Crystal; Space group; System; Functional; Result
SbB3N4; Imm2; at 3 GPa; rVV10; "lattice constant a 2.639 Å; lattice constant b 12.20 Å; lattice constant c 6.194 Å; density 3.501 g/cm³; mean distance to the nearest neighbour 1.482 Å"
MoWO6; P4cc; -; DFT (PBEsol); "lattice constant a 5.200 Å; lattice constant c 7.974 Å; density 5.789 g/cm³; mean distance to the nearest neighbour 1.812 Å; longest distance from W to its first shell of neighbours 1.896 Å"